Crystal  Symmetry  Case  Method  Remark  E_vac − EF [eV]
Rh₂Cr  -  (010)-oriented slab, film thickness ca. 14 Å, Miller–Bravais indices {10-10} in the underlying hexagonal lattice  r²SCAN  -  4.98
MgB4  Pnma  (001) surface, 7.4 Å film  PBEsol  -  3.88
tetragonal yttrium dicarbide (0 0 1)  -  15.4 Å slab  HSE06  -  4.11
PtGdSi  -  (110)-oriented slab, around 7 angstroms thick, outermost platinum swapped out for gold  HSEsol  -  3.95
orthorhombic CoScP (0 1 0)  Pnma, #62  5.6 Å slab  HISS  -  3.65
hexagonal In₃CuRh₂La₃ (10-10)  P-62m, #189  19.5 Å slab  HSE06  -  2.61
tetragonal Cu₃Ag₂ (1 0 0)  P4/mmm, #123  9.8 Å slab  HSE06  -  3.97
tetragonal Pt₄Co (1 1 0)  I4/m, #87  8.6 Å slab  HSE06  doubtful  5.25
orthorhombic SnGa₂AuSr (0 1 0)  Imm2, #44  9.3 Å slab  AM05  -  3.50
tetragonal Ni₂YbP₂ (1 0 0)  I4/mmm, #139  5.8 Å slab  HSE06  -  3.91
Fe₂LaSi  -  (11-20)-oriented slab, ~8 Å thick, indexed on the ordered crystal's axes  HSE12s  doubtful  3.45
cubic ZnRhRuV (1 1 0)  F-43m, #216  6.3 Å slab  PBEsol  -  4.78
PtNi2Cu3  R-3m  (0001) surface, 12.5 Å film  PBEsol  -  5.18
NiAs-type niobium(II) sulfide (10-10)  -  14.1 Å slab  LDA  -  4.51
hexagonal Mg₄Ca₃ (0001)  P6₃/m, #176  10.9 Å slab  r²SCAN  -  3.25
tetragonal InZnAu₄Sr (1 0 0)  I-4m2, #119  7.1 Å slab  PBEsol  -  4.36
tetragonal GaPtMg₂Sr (1 0 0)  I4mm, #107  8.7 Å slab  MVS  -  3.38
Nb2W  I4/mmm  (001) surface, 19.4 Å film  LDA  -  4.10
tetragonal Zn₄AuCa₅ (1 1 0)  P4/mmm, #123  7.6 Å slab  PBEsol  -  3.06
hexagonal Ag₃Ca₃As₂Sb (10-10)  P-62m, #189  12.5 Å slab  vdW-DF2  -  2.87
monoclinic Mo₃Ta (1 0 0)  C2/m, #12  6.3 Å slab  PBEsol  -  4.05
rhombohedral AuNb₂C (11-20)  R3m, #160  9.4 Å slab  BLYP  -  2.83
ZrRh8Sb2  Immm  (001) surface, 18.2 Å film  PBEsol  -  4.87
tetragonal MoWTaSi₆ (1 1 0)  I4mm, #107  6.8 Å slab  r²SCAN  -  4.18
rhombohedral Cu₃Ag₂Pt (11-20)  R3m, #160  4.1 Å slab  r²SCAN  -  4.51
hexagonal In₂Pd₄ZrHf (11-20)  P-6m2, #187  11.2 Å slab  r2SCAN+D3(BJ)+SOC  -  4.37
In3Ga2Te5  I4/mmm  (110) surface, 6.1 Å film  HSE12  -  4.50
platinum monosilicide (PtSi)  -  (110)-oriented slab, around 8 angstroms thick, outermost silicon swapped out for germanium  r2SCAN-L  -  4.64
hexagonal Ni₂Fe (10-10)  P-62m, #189  5.9 Å slab  HSE06  doubtful: the cells may be in different spin or electronic states, so their differences needn't come from the stated change  4.63
Y2ZrZn3  P-3m1  (10-10) surface, 16.8 Å film  HISS  -  3.14
monoclinic Cu₅Mg (1 0 0)  C2/m, #12  11.6 Å slab  r2SCAN+rVV10  -  4.41
Ta2Mo3  R-3m  (0001) surface, 18.5 Å film  AM05  -  3.43